Calculated properties

| Compound | Case | Method | Remark | Result |
|---|---|---|---|---|
| otherwise Cl-terminated Si(001)-(2×1) | reaction H2O(g) → OH* + H* (dissociative adsorption) at the two atoms of one dimer (bare Si and bare Si), lateral cell size 2.36 nm² | RPBE//r2SCAN+rVV10 | r2SCAN+rVV10 missed its lab check on barriers | activation barrier (from the adsorbed state) 0.44 eV; transition-state energy (relative to the separated reactants) -0.25 eV; reverse barrier 2.04 eV |
| amorphous SiO2 with 4.1 OH/nm² | reaction C2H2N3* + H2 → triazole + H* at a full inhibitor layer of 1,2,4-triazole (bound by triazole + OH* → C2H2N3* + H2O; 3.4 per nm²), slab cell with a surface area of 1.45 nm² | optB88-vdW//r2SCAN+rVV10 | r2SCAN+rVV10 missed its lab check on layers' densities and losses; one patch of a glass that a learned potential made; the slab has a lower form | activation barrier (from the adsorbed state) 1.45 eV; transition-state energy (relative to the separated reactants) 1.30 eV; reaction energy (from the separated reactants to the adsorbed products) -0.03 eV; reaction energy (from the separated reactants to the separated products) 0.79 eV; desorption energy of the gaseous product 0.83 eV |
| otherwise bare Si(001)-(2×1) | reaction I* + H* → HI(g) (recombinative desorption) at the two atoms of one dimer (Si-I and Ge-H), lateral cell area of 2.36 nm² | rev-vdW-DF2//r2SCAN+rVV10 | r2SCAN+rVV10 missed its lab check on barriers; no saddle was found | activation barrier 2.26 eV |
| amorphous Si3N4 with 4.3 NH2 and 4.3 NH per nm², carrying the product of Ru(chd)(CO)3 → Ru(chd)(CO)2* + CO | reaction Ru(chd)(CO)2* + H2 → Ru(chd)(CO)2(H2) (which leaves the surface), slab cell with a surface area of 1.16 nm² | r2SCAN+rVV10 | not checked against measurements; its edge-sharing tetrahedra may be unusually reactive; one patch of a glass that a learned potential made; the slab has a lower form | activation barrier (from the adsorbed state) 0.85 eV; transition-state energy (relative to the separated reactants) 0.66 eV; reaction energy (from the separated reactants to the adsorbed products) 0.12 eV; reaction energy (from the separated reactants to the separated products) 0.78 eV; desorption energy of the gaseous product 0.67 eV |